Simulation summary

Task: estimate the r2SCAN meta-GGA result for Sc<sub>3</sub>VRu<sub>4</sub> [P4/mmm].
Answer: reflectance at 450 nm 52 %, reflectance at 550 nm 56 %, reflectance at 633 nm 56 % and reflectance at 650 nm 56 %

Q: What does r2SCAN meta-GGA give for Li<sub>4</sub>PaSe<sub>4</sub> [C2/m]?
A: The Pa 6d electron count per atom (filled states) is 2.4, the Pa 5f electron count per atom (filled states) is 1.8, the normalized first moment of the occupied Pa 5f projected density of states about the VBM is -1.04 eV, the Se 4p electron count per atom (filled states) is 4.9 and the normalized first moment of the occupied Se 4p projected density of states about the VBM is -3.03 eV.